## monoclinic zirconium dioxide (P2_1/c), yttrium incorporated on the zirconium sublattice complexed with silicon incorporated on the zirconium sublattice, charge 0, spin 1/2, about C1 symmetry, nucleus: Zr with 7 O at 2.05 to 2.22 Å, 2.19 Å from the atom with the most spin
hybrid DFT (HSE06) results
remark: a lower, rearranged state exists; the sign means little, as η is near 1
CQ(⁹¹Zr): -29.6 MHz
EFG asymmetry (Vxx − Vyy)/Vzz: 0.90

## HfZrO4 (Pc), C on O's site next to Sc on Hf's site, polar orthorhombic phase, Hf and Zr in alternate (001) planes, charge +2, spin 1/2, on the O site with 1 Hf and 2 Zr at a mean 2.11 Å, about C1 symmetry, nucleus: Zr with 6 O at 2.02 to 2.35 Å and 1 C at 2.22 Å, 2.22 Å from the atom with the most spin
PBEsol on HSE06 geometries results
CQ(⁹¹Zr): 69.8 MHz
net spin within the atom's Voronoi cell: 0.111 electrons

## m-hafnia, zirconium incorporated on the hafnium sublattice complexed with lutetium incorporated on the hafnium sublattice, charge 0, spin 1/2, about C1 symmetry, nucleus: Zr with 7 O at 2.01 to 2.27 Å, part of the defect, 3.8 Å from the atom with the most spin
DD-PBE0 on HSE06 geometries results
CQ(⁹¹Zr): -24.5 MHz
net spin within the atom's Voronoi cell: -0.001 electrons

## α-Al2O3 (R-3c), C on Al's site next to Zr on Al's site, charge +1, spin 1/2, about C3 symmetry, nucleus: Zr with 6 O at 2.00 to 2.10 Å, part of the defect, 3.07 Å from the atom with the most spin
r2SCAN on HSE06 geometries results
remark: this charge is never the stable one
CQ(⁹¹Zr): -24.5 MHz
net spin within the atom's Voronoi cell: 0.007 electrons